V_O + H near the interface of a-La<sub>2</sub>O<sub>3</sub> on a-SiO<sub>2</sub>, 0.5 Å from interface 1 on the amorphous La<sub>2</sub>O<sub>3</sub> side by r2SCAN (remark: one site in one model; a metastable level in HSE06; the glass itself may hold the carrier; the passivant doesn't stay bonded at the defect; includes a wider rearrangement of the stack; an unsure charge correction; the same calculation in HSE06 missed its lab check) → transition level above valence band of amorphous La2O3 (+2/+1) 0.89 eV
V_O with 2 added H near the a-La<sub>2</sub>O<sub>3</sub>/a-HfO<sub>2</sub> interface, 0.5 Å from interface 1 on the amorphous HfO<sub>2</sub> side by TASK (remark: one site in one model; a metastable level in HSE06; the same calculation in HSE06 missed its lab check) → transition level above valence band of amorphous La2O3 (0/-1) 3.74 eV